1. orthorhombic Bi₂GeO₅ (space group Cmc2₁): DFT (PBEsol) mass density 8.21 g/cm^3
2. rhombohedral Li₃BO (space group R3̄m): r2SCAN meta-GGA mass density 1.66 g/cm^3, energy relative to the most stable decomposition products 118 meV atom⁻¹, cohesion energy 3.92 eV/atom, density of states at the Fermi level 0.10 per eV per atom
3. Ag2BeGeTe4 (space group I-4): r²SCAN+rVV10 mass density 5.94 g/cm^3, energy relative to the most stable decomposition products 1 meV atom⁻¹, cohesion energy 3.20 eV/atom
4. triclinic Hf₃V₄O₁₆ (space group P1̄), spin-restricted: r²SCAN+U mass density 6.52 g/cm^3
5. hexagonal Zn₂Mo₃O₈ (space group P6₃mc): r²SCAN+U mass density 6.35 g/cm^3, energy relative to the most stable decomposition products 94 meV atom⁻¹
6. NbV3O10 (space group P-4m2): r²SCAN+rVV10 mass density 3.75 g/cm^3, energy relative to the most stable decomposition products 98 meV atom⁻¹, cohesion energy 6.10 eV/atom
7. rhombohedral Tl₂ScInS₄ (space group R3̄m): r²SCAN+rVV10 mass density 6.20 g/cm^3, cohesion energy 4.14 eV/atom
8. monoclinic As₂S₃ (arsenious sulfide) (space group C2): r²SCAN+rVV10 mass density 3.40 g/cm^3, energy relative to the most stable decomposition products 9 meV atom⁻¹, cohesion energy 3.23 eV/atom; vs expt.: As2S3 (phase not stated): density = 3490 kg/m³, or 3.49 g/cm³, cohesive energy = 3.32 eV per atom (heats of formation)